We ran RPBE//r²SCAN+rVV10 on the ligand transfer F* + SiCl4 → Cl* + SiFCl3, which hands Cl to a top Hf atom (originally bonded to 5 F and 1 O) on amorphous HfO2 (6.7 F nm⁻²) (lateral cell area of 1.19 nm²) (remark: not checked against measurements; one patch of a glass that a learned potential made; the surface is metastable, as it has a lower form) and found that its pre-reaction adsorption energy, negative for a bound state is 0.38 eV, its ΔE_rxn (separated reactants → separated products) is -0.16 eV, its energy change from the separated reactants to the products as adsorbed, desorption not included is 0.40 eV and its ΔE_des of the gaseous product is -0.56 eV.
When an In atom (bonded to 4 O; to 5 O without the defect; 2.57 Å from the defect) at an O vacancy (charge 0; the missing O was bonded to 2 In, 1 Ga and 1 Zn; nearest metals Zn at 1.8 Å, Ga at 1.9 Å, In at 2.6 Å, In at 2.6 Å and Ga at 3.3 Å) in InGaZnO4 in a low-density amorphous state at 4.75 g/cm³ is calculated with r2SCAN meta-GGA (remark: not checked against measurements; a learned potential made the glass; with the core hole its sign may differ), the initial-state In 1s core-level shift (CLS) from the mean In binding energy in the defect-free film is 0.27 eV and the initial-state ΔBE(In 1s) vs. the same atom without the defect is 0.28 eV.
When gaseous CuCp(CNMe)⁺ (doublet, cation of: (cyclopentadienyl)(methyl isocyanide)copper) is calculated with ωB97X-D3(BJ), the length of the shortest bond between central Cu and ligand C is 1.916 angstrom, the longest Cu–C distance from the central atom to a ligand is 2.280 angstrom and the angle subtended at Cu by C and the cyclopentadienyl ring centre is 178 degrees.
We ran r²SCAN+rVV10//rev-vdW-DF2 on the loss of one Br atom from adsorbed Ti(NH3)Br3 to the N/Ti-terminated TiN(100) surface, leaving Ti(NH3)Br2* and Br* (remark: the same calculation in rev-vdW-DF2 missed its lab check) and found that its forward activation barrier from the adsorbed reactant is 0.86 eV.
When an O atom (neighbours Ga at 1.82 Å (which has 3 O), Ga at 1.88 Å (4 O), Zn at 2.01 Å (4 O); 1.62 Å from the defect) at an O vacancy (charge +1; the missing O was bonded to 3 Ga; nearest metals Ga at 1.5 Å, Ga at 2.2 Å, Ga at 2.6 Å, Zn at 3.3 Å and Ga at 3.3 Å) in Ga-Zn-O in the amorphous phase (Ga:Zn at. ratio 2:1) is calculated with HSE06 on r²SCAN geometries (remark: not checked against measurements; a learned potential made the glass; this form is never the stable one in HSE06), the ¹⁷O a_iso is -48.6 MHz, the principal ¹⁷O HFCC (smallest in magnitude) is -38.6 MHz, the oxygen-17 principal hyperfine parameter A of intermediate magnitude is -39.0 MHz and the largest-magnitude principal component of the oxygen-17 hyperfine interaction is -68.2 MHz.
We ran scalar-relativistic MP2 on a free pair of neutral argon and zirconium atoms (collision: head-on, energy: CM frame, electronic state: lowest found) (remark: not checked against measurements) and found that its turning-point distance for a collision energy of 1000 eV is 0.550 angstrom and its turning-point distance for a collision energy of 3000 eV is 0.3764 angstrom.
We ran RPBE//rev-vdW-DF2 on the dissociation of adsorbed BH2F into adsorbed BH2 and F on Mo(111) and found that its forward activation barrier from the adsorbed reactant is 0.05 eV and its apparent activation barrier, referenced to the gas-phase reactant is -1.25 eV.
When N on O's site in HfSiO4 in I41/amd (charge +3, spin 1, about C1 symmetry, nucleus: Si with 4 O at 1.58 to 1.77 Å, 2.4 Å from the atom with the most spin) is calculated with r²SCAN on HSE06 geometries (remark: this charge is never the stable one; a lower, rearranged state exists; the isotropic part lacks core polarization), the isotropic part of the ²⁹Si hyperfine tensor is -22.4 MHz and the A_dip(²⁹Si) (A∥ = A_iso + 2A_dip) is -2.34 MHz.
We ran ωB97M-V/SMD//B3LYP-D4 on the aqueous oxidation of the Si-H bond of SiH3-H by H2O2 (3 further explicit waters, etchant at 1 mol/L, one-step oxidation) (remark: this method missed its lab check) and found that its in vacuo electronic energy contribution to the free energy of activation at 25 °C is 79.5 kJ/mol, its implicit solvation term in ΔG‡ (25 °C) is 23.3 kJ/mol, its vibrational zero-point term in the activation Gibbs energy at T = 25 °C is 0.1 kJ/mol, its thermal correction to ΔH‡ at 25 °C (ZPE not included) is -0.9 kJ/mol and its entropy term (-TΔS) of the free energy barrier at 25 °C is 39.4 kJ/mol.
We ran ωB97M-V/SMD//B3LYP-D4 on Si–Si bond rupture in aqueous medium with HF2⁻ as the etching species (silicon represented by the cluster SiH2(OH)–SiH2OH) (3 additional explicit water molecules, 1 M etchant, associative mechanism) (remark: this method missed its lab check) and found that its reactant-complex free energy at 25 °C, referenced to the free reactants is 13.4 kJ/mol, its free energy of TS1 with respect to the isolated reactants at 25 °C (Si–F formation with 2 H transfers) is 47.1 kJ/mol, its G_rel of the 1st intermediate (adduct, T = 25 °C, referenced to separated reactants) is 24.3 kJ/mol, its ΔG‡ of TS2 (Si–Si scission, 25 °C) measured from the separated reactants is 67.6 kJ/mol, its ΔG(separated reactants → Int2) at 25 °C, with the bond cleaved and a new substituent on the central atom is 50.9 kJ/mol and its G(product complex) − G(separated reactants) at 25 °C is -132.3 kJ/mol.
When WCl5 adsorbed on a full inhibitor layer of (dimethylamino)trimethylsilane (bound by SiMe3(NMe2) → SiC5H14N* + ½ H2; 2.0 per nm²), less one molecule per cell, on pristine W(110) (lateral cell area: 1.48 nm²) is calculated with rev-vdW-DF2//r²SCAN+rVV10 (remark: not checked against measurements), the adsorption energy for molecular (undissociated) adsorption, negative if favourable is -6.24 eV.
We ran scalar-relativistic r²SCAN on the Ca + Ca system (two neutral atoms in free space) (lowest state found, φ defined by V(r) = (Z_1Z_2e²/4πε_0r)φ(r)) (remark: not checked against measurements) and found that its screening function Φ(R = 0.2 Å) is 0.270, its screening function Φ(R = 0.25 Å) is 0.217, its screening function Φ(R = 0.3 Å) is 0.172, its screening function Φ(R = 0.35 Å) is 0.138, its screening function Φ(R = 0.4 Å) is 0.112 and its screening function Φ(R = 0.45 Å) is 0.0919.
We ran scalar-relativistic CCSD(T) on a free pair of neutral neon and tantalum atoms (unrestricted formalism, lowest electronic state obtained) (remark: unlike r2SCAN's) and found that its number of spin-up minus spin-down electrons with the atoms 1.3 Å apart is 1.
When D022 TaNi3 in I4/mmm is calculated with r2SCAN meta-GGA (remark: not checked against measurements), the a-axis ρ₀λ figure of merit in the constant-mean-free-path approximation is 12.8 ×10⁻¹⁶ Ω m², the ρ₀λ product along c (constant mean free path approximation) is 14.8 ×10⁻¹⁶ Ω m² and the orientation-averaged ρ₀λ figure of merit in the constant-mean-free-path approximation is 13.4 ×10⁻¹⁶ Ω m².
We ran PBEsol on HSE06 geometries on a substitutional Mg atom in silicon (Si) (charge -1, spin 1/2, about C3v symmetry, nucleus: Si with 3 Si at 2.32 to 2.33 Å and 1 Mg at 2.66 Å, with the most spin) and found that its atomic spin population (Voronoi partitioning) is 0.273 electrons.
When Mo(CO)6 adsorbed on a full inhibitor layer of butanal (bound by butanal → C4H8O*; 0.9 per nm²) on amorphous Si3N4 with 4.3 NH2 and 4.3 NH per 100 Å² of surface (lateral cell area: 1.16 nm²) is calculated with transition-state theory on optB88-vdW//r²SCAN+rVV10 (remark: not checked against measurements; one patch of a glass that a learned potential made; the slab has a lower form; with estimated vibrations), the activation energy of non-dissociative desorption at 250 °C (Arrhenius) is 0.64 eV, the log10 of the molecular desorption rate constant in s⁻¹ at 150 °C is 8.8, the log10 of the molecular desorption rate constant in s⁻¹ at 250 °C is 10.3 and the log10 of the molecular desorption rate constant in s⁻¹ at 350 °C is 11.2.
We ran HSE06 on r²SCAN+rVV10 geometries on a MoS2/CuGaP2Se6 heterostructure (monolayer on polar monolayer) (2×2-on-1×1 heterostructure, misfit strain in the polar layer, its Cu side in contact, its dipole directed toward MoS2) (remark: not checked against measurements) and found that its valence band maximum relative to the vacuum above (at K in the supercell's folded zone) is -6.138 eV, its layer-resolved VBM weight (layer 1, numbered bottom to top) is 98 %, its layer-resolved VBM weight (layer 2, numbered bottom to top) is 2 %, its conduction band minimum relative to the vacuum above (at K in the supercell's folded zone) is -4.213 eV, its layer 1 contribution to the CBM (layers counted from the bottom) is 0.00 % and its layer 2 contribution to the CBM (layers counted from the bottom) is 100 %.
When the band of the bend of OH bonded to three La (the highest in wavenumber of 6 such; one mode per cell) on La2O3(0001) (hexagonal, hydroxylated, 10.0 OH/nm²) (lateral cell size 1.2 nm²) is calculated with rev-vdW-DF2 (remark: not checked against measurements; one of several forms of this termination), the IR intensity per cell with the field normal to the surface is 0.1 km/mol.
When polar orthorhombic (Pca21) Hf0.5Zr0.5O2 with Ti on 12.5% of the cation sites ((001) film at 0% biaxial strain, one quasi-random Hf14Zr14Ti4O64 cell, single domain, axis 1 the long one and 3 along the polarization as counted from fluorite) is calculated with r2SCAN meta-GGA (remark: not checked against measurements), the piezoelectric stress coefficient e33 is -2.18 C m⁻², the piezoelectric stress coefficient e31 is -3.97 C m⁻², the piezoelectric stress coefficient e32 is -2.62 C m⁻², the piezoelectric stress coefficient e15 is -0.58 C m⁻² and the piezoelectric stress coefficient e24 is 0.62 C m⁻².
When polar orthorhombic (Pca21) ZrO2 ((101) film at +2% biaxial strain, single domain, axis 1 the long one and 3 along the polarization as counted from fluorite) is calculated with r2SCAN meta-GGA (remark: not checked against measurements), the elastic modulus C44 is 77 GPa, the elastic modulus C55 is 59 GPa and the elastic modulus C66 is 100 GPa.
When the product complex of the gas-phase ligand exchange TaF5 + SiH2I2 → TaF4I + SiH2FI (singlet) is calculated with ωB97X-D3(BJ), the molar entropy at 298 K and 1 bar referenced to the isolated reactants is -155.6 J/(mol K) and the q_Hirshfeld (first reactant fragment) is -0.11 e.
We ran HSE06 hybrid DFT on Sn on Ga's site next to interstitial O in beta-Ga2O3 in C2/m (in its lowest form at each charge) (remark: not checked against measurements) and found that its trace of the relaxation volume tensor for q = -1, E_F at the VBM is 12.5 Å^3, its relaxation volume (charge state -1, electron reservoir at the CBM) is 5.1 Å^3, its formation energy shift per percent of tensile biaxial (001) strain, q = -1, at E_F = E_V is -165 meV/% and its ∂E_form/∂ε for [100] uniaxial loading with free lateral relaxation, tensile strain positive, charge -1, Fermi energy at the VBM is 64 meV/%.
When the ledge along [011] on the (100) surface terminated by the Al layer of nickel monoaluminide (NiAl) in Pm-3m, #221 (unreconstructed, one layer high, from the vicinal (2 -1 1) surface with terraces 4.0 Å wide, third lowest-energy edge termination in PBEsol at midway chemical potentials, whose least coordinated atom is Al with 4 neighbours, with 1 more Al atom per period than the crystal and its terraces would have) is calculated with DFT (PBEsol) (remark: such dipoles came out smaller than the few measured ones), the step dipole per period along the edge (positive values lower the work function) is -0.215 D.
When interstitial C in α-Al2O3 in R-3c (net spin 1 μB at charge +1 and 0 μB at charge 0, in a metastable form at charge 0) is calculated with DD-r²SCAN (remark: one charge is never the lowest (negative U); one vibration describes it poorly; the carrier changes its orbital on the way; such barriers missed their lab check, and real ones can be far lower), the nonradiative electron capture barrier in the Marcus approximation, charge state +1 before capture is 0.33 eV and the Marcus barrier for hole capture in charge state 0 is 0.61 eV.
When the complex of NiCl with SiH3Cl produced in the gas-phase abstraction reaction between NiCl2 and SiH3 (S = 1/2) is calculated with ωB97M-V//ωB97X-D3(BJ) (remark: not checked against measurements), the enthalpy change from the free reactants at 298 K is -217.3 kJ/mol.
We ran CCSD(T)//ωB97X-D3(BJ) on the protolytic ligand substitution of PtCl2(CO)2(g) with HN(CH3)2(g) that produces Pt(N(CH3)2)Cl(CO)2(g) and releases HCl(g) (remark: the same calculation in ωB97M-V missed its lab check on transition metals' reaction enthalpies) and found that its molar reaction enthalpy Δ_rH at T = 298 K is 71.3 kJ/mol.
We ran ωB97M-V/SMD//B3LYP-D4 with no outer waters on the [Ce(HO2)2(H2O)5]⁺ cation in water (distorted tricapped trigonal prismatic, doublet, ligand bound by 2 O and 2 OH, protonated at coordinated O ×2; ligand, in any protonation state: peroxide) and found that its highest occupied molecular orbital (HOMO) energy is -8.182 eV, its ε_LUMO (orbital may be diffuse) is 0.382 eV, its implicit-solvent free energy of solvation is -428.4 kJ/mol and its dipole moment relative to the centre of mass is 9.21 D.
We ran rev-vdW-DF2 on the reaction CH3NHC* → CH2NHC* + H* on Ni(111) (remark: not checked against measurements) and found that its ΔE_r (each adsorbed species calculated separately) is 0.63 eV.
When an O atom (bonded to 4 In; 2.58 Å from the defect) at an O vacancy (charge +2; the missing O was bonded to 2 In and 1 Ga; nearest metals Ga at 2.0 Å, In at 2.0 Å, In at 2.9 Å, In at 3.4 Å and Ga at 3.5 Å) in amorphous mixed oxide of indium, gallium and zinc in the atomic proportions 1:2:1 is calculated with LAK on r²SCAN geometries (remark: such values missed their lab check; a learned potential made the glass; includes a lasting rearrangement of the glass; the sign means little, as η is near 1), the ¹⁷O QCC (C_Q) is -3.26 MHz.
When an O atom (in a molecule with no bond to the surface; bonded to 2 H; accepting 2 H bonds from O, donating an H bond to O) of intact adsorbed H2O on (101)-oriented α-cristobalite SiO2 with a single-silanol surface concentration of 4.9 × 10¹⁴ cm⁻² (adsorption density 0.61 nm⁻²) is calculated with HSE06 ΔSCF on r²SCAN+rVV10 geometries (remark: not checked against measurements), the XPS chemical shift of O 1s vs. O bonded to 2 H in H2O(g) is -0.11 eV.
When gaseous Mo(MeCp)(CO)(NO)⁻ (doublet, anion of: carbonyl(methylcyclopentadienyl)(nitrosyl)molybdenum) is calculated with ωB97X-D3(BJ), the Hirshfeld spin density on the CO ligand is 0.02 and the Hirshfeld spin population on the nitrosyl ligand is -0.12.
When the reaction N-H* + Ru(PhEt)(Et-chd) → N-Ru(Et-chd)(PhEt·H)* (Ru(PhEt)(Et-chd) = (1-ethyl-1,4-cyclohexadiene)(ethylbenzene)ruthenium) on AlN(0001) with a mixed 3:1 NH2:NH3 termination, one group on every top Al atom (supercell area 1.00 nm², p_gas = 10 Pa) is calculated with transition-state theory on rev-vdW-DF2//r²SCAN+rVV10 (remark: this method missed its lab check on sticking probabilities; a lower path may exist; crowded by its periodic images; the polar slab has an unscreened field; with estimated vibrations), the log10[k(250 °C)/s⁻¹] for the adsorbed precursor state reacting is -19.3.